First-principles data

[PBE+D4] LiKSe in P4/nmm, uniaxial strain ∥ [100]: -0.8%: calculated smallest direct gap = 2.661 eV
[DFT (r2SCAN)] W2TaN3 in R32, biaxially strained by +2% in the (0001) plane: calculated band gap = 0.00 eV
[DFT (PBE)] Al9Fe4La16 in Amm2: magnetic moment = 0.00 μB per atom
[DFT (LDA)] HgCdAsCl in P3m1: volume = 28.1 Å³ per atom